Calculated properties

| crystal | space group | theory | formation energy from the elements [eV atom⁻¹] |
|---|---|---|---|
| ordered Mg$_{0.5}$Zn$_{0.5}$O | No. 59 | optB88-vdW | -2.50 |